Computed values

[r²SCAN+rVV10] one S atom on free-standing monolayer h-BN with a four-atom hole (one N and its three neighbours) whose 6 rim atoms each carry one H (remark: not checked against measurements; roughly relaxed, and needn't be a minimum or a saddle): energy with respect to the isolated atom, constrained at the neck of the widest channel = 0.75 eV
[r²SCAN+rVV10] single Zr adatom on freestanding 1H-MoS2 monolayer with a vertical O_S + O_S substitutional pair (remark: this method missed its lab check): transition-state energy for penetration relative to the free atom = -1.52 eV, transition-state energy of through-layer migration, bulk zirconium as reference = 4.44 eV, energy of the penetration transition state referenced to the adatom on the pristine sheet = 1.44 eV